First-principles data

Compound; Symmetry; Method; E_form [eV atom⁻¹]
FeNi4; Immm; MACE-MPA-0 (machine-learned potential); -0.04
Ti3Sn; Pm-3n; OFR2; -0.31